aqueous Ge(OH)$_{3}$-OSiH$_{3}$ + H$_{2}$SO$_{4}$ reaction (Ge–O cleavage, SiGe oxide cluster model), 3 more waters included explicitly, 1 mol dm⁻³ etchant with its components already associated, proceeds associatively | ωB97M-V/C-PCM//B3LYP-D4 (remark: this method missed its lab check) | ΔG(separated reactants → adduct IM3) at 25 °C: 27.3 kJ/mol | ΔG‡ of TS4 (Ge–O bond scission) measured from the separated reactants at 25 °C: 35.5 kJ/mol | relative free energy of the product complex (PC) at 25 °C, with the sum of the isolated reactants set to zero: 38.7 kJ/mol
bare Mo(110), HfCl4 adsorbed on a full inhibitor layer of butanal (bound by butanal → C4H7O* + ½ H2; 5.9 per nm²), 1.54 nm² cell | rev-vdW-DF2//r2SCAN+rVV10 (remark: not checked against measurements) | molecular adsorption energy (negative if bound): -0.42 eV
amorphous SiO$_{2}$ with 4.1×10¹⁴ OH/cm², reaction O-H* + AsH3 → O-AsH2* + H2, 1.45 nm² periodic slab, gas held at 10 Pa | transition-state theory on r2SCAN+rVV10 (remark: this method missed its lab check on sticking probabilities; one patch of a glass that a learned potential made; the slab has a lower form; with estimated vibrations) | log10(r$_{net}$ / s⁻¹) per site at 150 °C, competing reactions neglected: -26.7 | log10(r$_{net}$ / s⁻¹) per site at 250 °C, competing reactions neglected: -21.3 | log10(r$_{net}$ / s⁻¹) per site at 350 °C, competing reactions neglected: -17.6 | log10(r$_{net}$ / s⁻¹) per site at 450 °C, competing reactions neglected: -14.9
N on O's site in amorphous InGaZnO4 of low density (5.24 g/cm³), at an O site originally bonded to Ga at 1.82 Å, Zn at 1.90 Å, In at 2.11 Å | HSE06 (remark: a learned potential made the glass; not checked against measurements, and a related check on crystals missed; the RPA puts such levels lower in energy; one site in one model; includes a lasting rearrangement of the glass) | (−1/+1) level's depth below the conduction band minimum: 1.23 eV
gas-phase dissociative electron attachment e⁻ + Hf(CH2SiMe3)Cl3 → HfCl3 + CH2SiMe3⁻ | ωB97M-V//ωB97X-D3(BJ) (remark: not checked against measurements) | thermochemical threshold E$_{th}$(0 K): 2.72 eV
a-Al$_{2}$O$_{3}$ with OH coverage of 7.2 nm⁻², F atom (bonded to C) of intact adsorbed CH2F2, adsorbed at a surface density of 0.90 × 10¹⁴ per cm² | PBEsol ΔSCF on r2SCAN+rVV10 geometries (remark: not checked against measurements; one small patch, and a learned potential made the glass; the surface is metastable, as it has a lower form) | F 1s BE shift (reference: F attached to C in CH$_{2}$F$_{2}$ vapor): -0.19 eV
wurtzite gallium nitride, point defect $\mathrm{Au_{i}}$, ground-state structure at each charge state q | r²SCAN (remark: one charge would lose its carrier to a band; not checked against measurements) | (+1/+2) level relative to the valence band maximum: -0.41 eV | pressure derivative of the (+2/+1) level position above the valence-band maximum: -11 meV/GPa | pressure dependence of the (+2/+1) level depth below E$_{C}$, d(E$_{C}$ − E$_{T}$)/dP: 47 meV/GPa
amorphous HfO$_{2}$ surface with an F coverage of 6.7 nm⁻², reaction Hf(acac)* + F* + Hacac(g) → Hf(acac)2* + HF(g) at a top Hf atom (originally bonded to 5 F and 1 O), surface area of 1.19 nm² per cell | r2SCAN+rVV10 (remark: not checked against measurements; a state may be metastable; crowded by its periodic images; one patch of a glass that a learned potential made; the surface is metastable, as it has a lower form) | ligand uptake energy (negative = exothermic): -0.12 eV
CH$_{2}$CO(a) → CHCO(a) + H(a) on the Co(0001) facet | harmonic transition-state theory on r2SCAN+rVV10//rev-vdW-DF2 (remark: the same calculation in rev-vdW-DF2 missed its lab check on barriers) | log₁₀ of the forward rate constant k$_{f}$ (s⁻¹) at 200 °C: 11.1 | log₁₀ of the forward rate constant k$_{f}$ (s⁻¹) at 300 °C: 11.4 | log₁₀ of the forward rate constant k$_{f}$ (s⁻¹) at 400 °C: 11.7 | common logarithm of the rate constant of the back reaction in s⁻¹ per site, at 300 °C and unit coverages: 5.2 | log10 of the reactive sticking coefficient at 300 °C: 0.0
CF$_{2}$Br⁺ formation from gaseous CF$_{2}$ClBr⁺ by neutral loss of Cl | ωB97M-V//ωB97X-D3(BJ) (remark: not checked against measurements) | dissociation energy (T = 0 K): 0.77 eV
pristine W(110), tricarbonyl(trimethylenemethane)ruthenium adsorbed on a full inhibitor layer of trimethoxy(propyl)silane (bound by Si(nPr)(OMe)3 → SiC5H13O2* + CH2O* + ½ H2; 2.0 per nm²), A = 1.48 nm² per cell | transition-state theory on r2SCAN+rVV10 (remark: not checked against measurements; with estimated vibrations) | Arrhenius E$_{des}$ for intact molecular desorption at 250 °C: 0.57 eV | log10 A (s⁻¹), molecular desorption, 250 °C: 17.6 | log10 of the molecular desorption rate constant in s⁻¹ at 150 °C: 10.7 | log10 of the molecular desorption rate constant in s⁻¹ at 250 °C: 12.1 | log10 of the molecular desorption rate constant in s⁻¹ at 350 °C: 12.9
scandium-doped GaN, hexagonal BN-like polymorph with planarity enforced, 16.7% cation-site doping, lattice-matched in plane to wurtzite (0001), biaxially strained by -1%, one SQS supercell (Ga$_{40}$Sc$_{8}$N$_{48}$) | r2SCAN+rVV10 | average effective coordination number of Ga: 3.0 | average bond length of Ga: 1.832 Å | average effective coordination number of Sc: 3.9 | average bond length of Sc: 2.023 Å | average effective coordination number of N: 3.0 | average bond length of N: 1.853 Å